With r²SCAN, we obtain for a neutral H_i center in KBaCoH6 (F-43m) (calculated in a cell of 36 atoms) a displacement d_max of the most displaced host atom of 0.436 angstrom.